Simulation summary

We ran LAK on r2SCAN geometries on an O atom (neighbours Ga at 1.83 Å (which has 4 O), Zn at 1.97 Å (4 O), Zn at 2.04 Å (4 O), In at 2.41 Å (5 O); 2.52 Å from the defect) at interstitial H (charge -1; as H on metal; nearest metals In at 1.9 Å, Zn at 2.1 Å, Ga at 2.1 Å, Zn at 2.3 Å and In at 3.1 Å) in InGaZnO4 in the amorphous state (remark: such values missed their lab check; a learned potential made the glass; usually not the lowest form at this charge) and found that its quadrupole coupling C_Q of ¹⁷O is -3.04 MHz and its field-gradient asymmetry η is 0.76.

When an O atom (bonded to 1 In and 3 Zn at 1.90 to 2.33 Å) in amorphous 1:1:4 indium-gallium-zinc oxide (defect-free, quenched sample 3) is calculated with LAK on r2SCAN geometries (remark: such values missed their lab check; a learned potential made the glass), the quadrupole coupling C_Q of ¹⁷O is -0.95 MHz.

We ran HSE06 on r2SCAN geometries on an O atom (bonded to 1 In, 2 Ga and 1 Zn at 1.83 to 2.30 Å) in amorphous 2:1:3 indium-gallium-zinc oxide (defect-free, quenched sample 1) (remark: such values missed their lab check; a learned potential made the glass) and found that its quadrupole coupling C_Q of ¹⁷O is 3.66 MHz.

We ran LAK on r2SCAN geometries on an O atom (bonded to 3 Ga; 3.54 Å from the defect) at interstitial H (charge +1; as a hydroxyl; nearest metals Ga at 2.4 Å, Zn at 2.5 Å, Ga at 2.9 Å, In at 3.0 Å and In at 3.0 Å) in amorphous 1:3:2 indium-gallium-zinc oxide (remark: such values missed their lab check; a learned potential made the glass) and found that its quadrupole coupling C_Q of ¹⁷O is 5.06 MHz.

We ran LAK on r2SCAN geometries on an O atom (bonded to 4 In; 3.67 Å from the defect) at an O vacancy holding one H (charge +1; as H on metal; the missing O was bonded to 2 In, 1 Ga and 1 Zn; nearest metals Ga at 1.9 Å, In at 2.4 Å, In at 2.5 Å, Zn at 2.6 Å and In at 3.4 Å) in amorphous 3:1:1 indium-gallium-zinc oxide (remark: such values missed their lab check; a learned potential made the glass) and found that its quadrupole coupling C_Q of ¹⁷O is -2.75 MHz.

We ran r²SCAN on an O atom (bonded to 4 Zn; 3.73 Å from the defect) at an O vacancy (charge +2; the missing O was bonded to 4 Zn; nearest metals Zn at 1.7 Å, Zn at 2.1 Å, Zn at 2.9 Å, Zn at 2.9 Å and Zn at 3.0 Å) in non-crystalline In-Zn oxide of metal composition In:Zn = 1:5 (remark: such values missed their lab check; a learned potential made the glass) and found that its quadrupole coupling C_Q of ¹⁷O is -1.73 MHz and its field-gradient asymmetry η is 0.61.

When an O atom (bonded to 4 In; 2.81 Å from the defect) at interstitial H (charge +1; as a hydroxyl; nearest metals In at 2.5 Å, In at 2.7 Å, In at 2.7 Å, In at 2.9 Å and In at 3.2 Å) in non-crystalline In-Ga oxide of metal composition In:Ga = 3:1 is calculated with LAK on r2SCAN geometries (remark: such values missed their lab check; a learned potential made the glass), the quadrupole coupling C_Q of ¹⁷O is 3.70 MHz.

We ran LAK on r2SCAN geometries on an O atom (bonded to 2 In and 2 Ga; to 1 In, 2 Ga and 1 Zn without the defect; 3.96 Å from the defect) at interstitial H (charge -1; as H on metal; nearest metals Zn at 1.6 Å, In at 2.3 Å, In at 2.6 Å, Ga at 3.4 Å and In at 3.6 Å) in amorphous 2:2:1 indium-gallium-zinc oxide (remark: such values missed their lab check; a learned potential made the glass; usually not the lowest form at this charge) and found that its quadrupole coupling C_Q of ¹⁷O is 2.80 MHz.

We ran LAK on r2SCAN geometries on an O atom (bonded to 1 In and 3 Zn; 3.87 Å from the defect) at interstitial H (charge -1; as a hydroxyl; nearest metals Zn at 2.5 Å, Zn at 2.6 Å, In at 2.6 Å, In at 2.6 Å and In at 2.8 Å) in amorphous In-Zn oxide (In:Zn = 2:1) (remark: such values missed their lab check; a learned potential made the glass; it may ionize in a larger cell; metals trap two of the electrons, and in HSE06 such forms are almost never as stable as charge +1; includes a lasting rearrangement of the glass) and found that its quadrupole coupling C_Q of ¹⁷O is -2.88 MHz.

We ran HSE06 on r2SCAN geometries on an O atom (bonded to 3 Ga; 3.74 Å from the defect) at an O vacancy holding one H (charge +1; as H on metal; the missing O was bonded to 1 Ga and 3 Zn; nearest metals Zn at 1.7 Å, Zn at 1.9 Å, Zn at 2.2 Å, Ga at 2.9 Å and Zn at 2.9 Å) in amorphous 1:3:6 indium-gallium-zinc oxide (remark: such values missed their lab check; a learned potential made the glass) and found that its quadrupole coupling C_Q of ¹⁷O is 6.00 MHz.

We ran HSE06 on r2SCAN geometries on an O atom (bonded to 2 In and 1 Ga; 3.67 Å from the defect) at interstitial H (charge +1; as a hydroxyl; nearest metals Zn at 2.4 Å, In at 2.5 Å, In at 2.8 Å, In at 3.0 Å and In at 3.1 Å) in amorphous 5:1:3 indium-gallium-zinc oxide (remark: such values missed their lab check; a learned potential made the glass) and found that its quadrupole coupling C_Q of ¹⁷O is 5.69 MHz.

We ran HSE06 on r2SCAN geometries on an O atom (bonded to 2 In, 1 Ga and 1 Zn at 2.01 to 2.26 Å) in amorphous In-Ga-Zn oxide (In:Ga:Zn = 2:1:2) (defect-free, quenched sample 4) (remark: such values missed their lab check; a learned potential made the glass) and found that its quadrupole coupling C_Q of ¹⁷O is 2.56 MHz.

When an O atom (bonded to 2 Ga and 2 Zn at 1.92 to 2.10 Å) in amorphous Ga-Zn oxide (Ga:Zn = 5:1) (defect-free, quenched sample 1) is calculated with HSE06 on r2SCAN geometries (remark: such values missed their lab check; a learned potential made the glass; the sign means little, as η is near 1), the quadrupole coupling C_Q of ¹⁷O is -1.75 MHz.

When an O atom (bonded to 2 Ga and 1 Zn at 1.84 to 1.95 Å) in amorphous 1:1:2 indium-gallium-zinc oxide (defect-free, quenched sample 2) is calculated with LAK on r2SCAN geometries (remark: such values missed their lab check; a learned potential made the glass), the quadrupole coupling C_Q of ¹⁷O is 4.52 MHz.

We ran LAK on r2SCAN geometries on an O atom (bonded to 1 Ga and 2 Zn; 2.40 Å from the defect) at interstitial H (charge -1; as a hydroxyl; nearest metals Zn at 2.4 Å, Zn at 2.4 Å, Zn at 2.4 Å, Ga at 2.9 Å and Zn at 2.9 Å) in non-crystalline Ga-Zn oxide of metal composition Ga:Zn = 1:5 (remark: such values missed their lab check; a learned potential made the glass; metals trap two of the electrons, and in HSE06 such forms are almost never as stable as charge +1) and found that its quadrupole coupling C_Q of ¹⁷O is 4.35 MHz.

We ran LAK on r2SCAN geometries on an O atom (bonded to 4 In; 3.94 Å from the defect) at interstitial H (charge -1; as H on metal; nearest metals In at 1.9 Å, In at 2.3 Å, In at 2.9 Å, Ga at 3.1 Å and Ga at 3.4 Å) in amorphous 10:1:1 indium-gallium-zinc oxide (remark: such values missed their lab check; a learned potential made the glass; usually not the lowest form at this charge) and found that its quadrupole coupling C_Q of ¹⁷O is 1.39 MHz.

When an O atom (bonded to 2 In and 1 Ga; 2.98 Å from the defect) at interstitial H (charge -1; as a hydroxyl; nearest metals Ga at 2.5 Å, In at 2.6 Å, Ga at 2.6 Å, In at 2.8 Å and Ga at 2.9 Å) in non-crystalline In-Ga oxide of metal composition In:Ga = 1:2 is calculated with LAK on r2SCAN geometries (remark: such values missed their lab check; a learned potential made the glass; metals trap two of the electrons, and in HSE06 such forms are almost never as stable as charge +1; includes a lasting rearrangement of the glass), the quadrupole coupling C_Q of ¹⁷O is 4.49 MHz.

We ran LAK on r2SCAN geometries on an O atom (bonded to 2 In and 2 Zn at 2.03 to 2.25 Å) in amorphous 2:1:1 indium-gallium-zinc oxide (defect-free, quenched sample 4) (remark: such values missed their lab check; a learned potential made the glass) and found that its quadrupole coupling C_Q of ¹⁷O is 2.81 MHz.

When an O atom (bonded to 1 In, 1 Ga and 2 Zn at 1.88 to 2.35 Å) in amorphous 1:2:1 indium-gallium-zinc oxide (defect-free, quenched sample 3) is calculated with HSE06 on r2SCAN geometries (remark: such values missed their lab check; a learned potential made the glass), the quadrupole coupling C_Q of ¹⁷O is 1.61 MHz.

We ran HSE06 on r2SCAN geometries on an O atom (bonded to 4 Zn; 3.04 Å from the defect) at an O vacancy (charge +2; the missing O was bonded to 2 In and 1 Zn; nearest metals In at 2.3 Å, Zn at 2.3 Å, In at 2.7 Å, Zn at 2.8 Å and Zn at 2.9 Å) in amorphous In-Zn oxide (In:Zn = 1:3) (remark: such values missed their lab check; a learned potential made the glass; the sign means little, as η is near 1) and found that its quadrupole coupling C_Q of ¹⁷O is 3.19 MHz.

We ran HSE06 on r2SCAN geometries on an O atom (bonded to 4 In; 3.48 Å from the defect) at an O vacancy (charge +2; the missing O was bonded to 3 In and 1 Zn; nearest metals In at 2.1 Å, Zn at 2.5 Å, In at 2.6 Å, In at 2.6 Å and In at 3.5 Å) in non-crystalline In-Zn oxide of metal composition In:Zn = 1:1 (remark: such values missed their lab check; a learned potential made the glass; includes a lasting rearrangement of the glass) and found that its quadrupole coupling C_Q of ¹⁷O is 2.01 MHz.

We ran HSE06 on r2SCAN geometries on an O atom (bonded to 3 Ga; 3.01 Å from the defect) at interstitial H (charge -1; as a hydroxyl; nearest metals Ga at 2.5 Å, Ga at 2.6 Å, Ga at 2.6 Å, Ga at 2.7 Å and Ga at 3.0 Å) in Ga2O3 in the amorphous state (remark: such values missed their lab check; a learned potential made the glass; metals trap two of the electrons, and in HSE06 such forms are almost never as stable as charge +1) and found that its quadrupole coupling C_Q of ¹⁷O is 7.08 MHz.